When the (110) facet of TiTa4Mo5 in P4/mmm, #123 (d_slab = 6.8 Å) is calculated with PET-OMAD-S (machine-learned potential), the surface energy per unit area is 2.78 J m⁻².

When the Zn_Pt defect in CaPtIn5 in P4/mmm, #123 (1/4 substitution) is calculated with PET-OMat-S (machine-learned potential), the substitution energy is 1.64 eV.

We ran BLYP on the neutral Rh_i defect in Cs3RhF6 in R-3, #148 (30-site supercell) and found that its cell spin magnetic moment is 1 Bohr magnetons and its maximum atom-resolved spin moment is 0.776 Bohr magnetons.

We ran MACE-MPA-0 (machine-learned potential) on the Pb_Sn defect in Pd7Sn in Fm-3m, #225 (1/4 substitution) and found that its substitution energy is 0.88 eV.